We ran PBEsol on W2Nb [Cmcm] (+2.4% biaxial strain in the (100) plane, other dimensions held) and found that its lowest ω_opt(Γ) (< 0 if imaginary) is 117.0 cm^-1.
When tetragonal SbSeO [I4/mmm, No. 139] is calculated with HSE06, the lowest ω_opt(Γ) (< 0 if imaginary) is -122.4 cm^-1.
When rhombohedral AgBr₃ [R3̄m, No. 166] is calculated with r2SCAN, the lowest ω_opt(Γ) (< 0 if imaginary) is 48.61 cm^-1.
When Ba2RhPd [R3m] (+0.75% uniaxial strain along [1-100]) is calculated with PET-OMAD-S (machine-learned potential), the lowest ω_opt(Γ) (< 0 if imaginary) is 46.74 cm^-1.